DFT results

[r2SCAN-L] 4H-elemental silver, +1% biaxial strain in the (0001) plane (remark: doubtful): elastic strain energy = 1.819 meV/atom
[r²SCAN] LaScPd₂Ga₂ (P3̄m1): atomic volume = 20.0 Å³/atom
[HSE06+D3(BJ)] PdGeSe₄ (P2/m): enthalpy of formation = -0.27 eV per atom
[PBEsol] CsAgTe (P6̄m2): enthalpy of formation = -0.64 eV per atom
[HSE06] SrAg₂PbCl₆ (R3̄): calculated Eg = 4.63 eV
[PBEsol] In₂AlGaB₂N₆ (P1): enthalpy of formation = -0.57 eV per atom
[MACE-MPA-0+D3(BJ) (machine-learned potential)] Ce₂PdZnO₆ (R3̄): atomic volume = 12.9 Å³/atom
[revPBE0] NaYSSe (R3m): calculated direct band gap = 4.581 eV
[PBE0] Cd₂Sn₂As₂BiSb (C2), +2.4% uniaxial strain along [100]: calculated Eg = 0.53 eV
[PBEsol] stannite-type Cu₂HgSiTe₄, +0.8% uniaxial strain along [100] (remark: without LO-TO splitting): ω_max(Γ) = 347 cm^-1
[vdW-DF-C09] SrSc2O4 (C2/m): calculated direct band gap = 3.545 eV
[MGGAC] CsRbCaH₄ (I4mm), +3% shear strain between [100] and [001]: calculated Eg = 4.00 eV
[r²SCAN] Y₄GePTe₂ (P2/m): N(E) within ~0.4 eV of EF = 0.273 states/eV per atom, ω_max(Γ) of the simulation cell = 274.7 cm^-1
[PBEsol0] HfTi2SiO8 (Cmm2), at 6 GPa: calculated Eg = 4.14 eV
[LDA] PbCdSn₂Sb₄ (I4̄): enthalpy of formation = 0.14 eV per atom
[LDA] TiAgF₆ (P1̄): net spin moment = 0.12 μB/atom
[revTPSS] MgFeO₄ (Pnc2): net spin moment = 0.33 μB/atom
[r²SCAN] In₅As₄Sb (R3m), +0.75% uniaxial strain along [11-20]: unit-cell edge length c = 53.67 Å, crystallographic density Dx = 5.528 g/cm^3, mean nearest-neighbour distance = 2.661 Å, shortest In–neighbor distance in the first coordination shell = 2.636 Å, d_max from In to its first coordination shell = 2.832 Å, average transverse strain = -0.229 %
[r²SCAN] CdGeN2 (I-42d), +1.6% biaxial strain in the (001) plane, other dimensions held: elastic strain energy = 7.032 meV/atom, ⟨σ∥⟩ (tension positive) = 5.479 GPa
[HISS] LaLuS2 (P4/mmm): atomic volume = 22.5 Å³/atom
[r2SCAN+D3(BJ)-ATM] HgBe₂S₂Se (R3m): harmonic mean of the directional hole effective masses = 0.382 m0
[r2SCAN+D3(BJ)] Na₂HOCl (P4mm): crystallographic density Dx = 2.191 g/cm^3, mean nearest-neighbour distance = 1.868 Å, lattice parameter along the a axis = 4.520 Å, unit-cell edge length c = 3.651 Å, average Na-site bond length (2 nearest neighbors) = 2.280 Å
[MACE-MPA-0 (machine-learned potential)] quaternary Heusler MnCoNiSn (F4̄3m), -1% biaxial strain in the (001) plane: atomic volume = 13.7 Å³/atom
[r²SCAN] nickel carbodiimide (R3̄m): maximum local spin moment = 1.520 Bohr magnetons